compound, case, method, remark, result
gas-phase dissociation Hdmamp → dmamp + H, "parent molecule: 1-dimethylamino-2-methyl-2-propanol, dmamp: 1-dimethylamino-2-methyl-2-propoxyl radical", r2SCAN-D4//ωB97X-D3(BJ), not checked against measurements, bond dissociation energy at 0 K 4.05 eV
elementary step MoO(NH)Cl4* → MoOCl4* + NH* on the Mo/N termination of β-Mo2N(001), -, harmonic transition-state theory on r2SCAN+rVV10//rev-vdW-DF2, the same calculation in rev-vdW-DF2 missed its lab check on barriers, "log10 of the forward rate constant in s⁻¹ (200 °C) 7.8; log10 of the forward rate constant in s⁻¹ (300 °C) 8.6; log10 of the forward rate constant in s⁻¹ (400 °C) 9.2; log10 of the backward rate constant in s⁻¹ (300 °C, per site at unit coverages) -10.6"
in-plane O diffusion at the Cu(111)/TiN(111) coincidence interface (Ti-terminated TiN), "domain-matched at 4:3 surface unit cells, 30° twist, TiN carrying strains of -2.4% and -2.4%", r2SCAN, this method missed its lab check; an idealized interface, energy of the substitutional O above the most stable state of O there 0.45 eV; energy of the interstitial O above the most stable state of O there 0.00 eV
La on Hf's site in a stack of monoclinic HfO2(010) between TiN(001) electrodes, "8.3 Å from the electrode's outer plane at interface 1, in the monoclinic HfO2, at a site bonded to 7 O, 9.4×10¹³ per cm²", r2SCAN, one site in one model; not checked against measurements, formation energy at the electrode's Fermi level (against double hcp La and hcp Hf) 0.56 eV